DFT results

HoS (holmium monosulfide) in Fm-3m was studied in r2SCAN (remark: 4f moments left out), where its magnetic moment per atom equals 0.00 μB per atom. Within PBEsol, TiTaN in P3m1 is found to have a magnetic moment per atom of 0.00 μB per atom. Within Boltzmann equation in r²SCAN, Ag<sub>2</sub>GaAlO<sub>4</sub> in C2/m (temperature: 300) is found to have an orientation-averaged phonon thermal conductivity at 300 K from r²SCAN Boltzmann transport calculations of 24.18 W m⁻¹ K⁻¹, a lattice thermal conductivity along the least conductive direction at 300 K (r2SCAN) of 17.52 W m⁻¹ K⁻¹, a lattice thermal conductivity anisotropy κ<sub>max</sub>/κ<sub>min</sub> at 300 K (r2SCAN) of 1.82, a r2SCAN average phonon linewidth-to-frequency ratio at 300 K of 1.2 % and a relative coherence contribution to the lattice thermal conductivity at 300 K (BTE, r2SCAN) of 1.17 %. DyAlCO in R-3m was studied in HSE06, on the structure from r²SCAN+rVV10, of the electrons alone, at long wavelengths, where its HSE06 refractive index equals 2.662 and its HSE06 birefringence equals 0.390.